Simulation summary

With r2SCAN on r2SCAN+rVV10 geometries, we obtain for an isolated slab with 6 metal-atom layers built from bulk P21/c ZrO2 in the (-111) orientation (2 × H2O on each surface, 2 Gd replacing Zr with 1 O vacancy per 44 Å², dopants in the midplane layers) (remark: not checked against measurements; sensitive to the arrangement of H) a vacuum-level step change abs(ΔE_vac(doped) − ΔE_vac(undoped)) of 0.47 eV.